DFT results

crystal & space group & lab value & functional & result \\
\hline
hexagonal AsBr3Cl2 & P63/mmc & - & r2SCAN+D4 & density 3.39 g/cm³; energy above competing phases 139 meV/atom \\
orthorhombic P2S6Br2 & Aea2 & - & r2SCAN+D4 & density 2.12 g/cm³; energy above competing phases 33 meV/atom \\
monoclinic Li2CO3 (lithium carbonate) & Cm & Li2CO3 (C2/c): density = 2.11 g/cm³ (273 K) & r2SCAN+rVV10 & density 2.23 g/cm³; cohesive energy 5.28 eV/atom \\
Sc3Ti2AlGe2 & Cmcm & - & DFT (PBE) & density 4.43 g/cm³; energy above competing phases 46 meV/atom; cohesive energy 4.85 eV/atom; states at Fermi level 1.15 per eV per atom \\